Computed values

r2SCAN gives Pt5SiSb (space group P4/mmm) a density of states at the Fermi level with spin-orbit coupling of 0.46 per eV per atom.

r2SCAN predicts that PdPt14Ga (space group Amm2) has a density of states at the Fermi level with spin-orbit coupling of 1.40 per eV per atom.

r2SCAN predicts that SrPtGaGe2 (space group I-4m2) has a density of states at the Fermi level with spin-orbit coupling of 0.25 per eV per atom.

r2SCAN gives HfTa2N4 (space group Cmcm) a density of states at the Fermi level with spin-orbit coupling of 0.36 per eV per atom and a cohesive energy with SOC of 7.18 eV atom⁻¹.

r2SCAN gives Sr2InSn2 (space group C2/m) a density of states at the Fermi level with spin-orbit coupling of 0.26 per eV per atom.

r2SCAN gives Mg4IrZn2 (space group R-3m) a density of states at the Fermi level with spin-orbit coupling of 0.24 per eV per atom and a cohesive energy with SOC of 2.52 eV atom⁻¹.

r2SCAN predicts that TiPdSb (space group F-43m) has a density of states at the Fermi level with spin-orbit coupling of 0.70 per eV per atom.

r2SCAN gives Y4UAs5 (space group I4/m) a density of states at the Fermi level with spin-orbit coupling of 0.39 per eV per atom.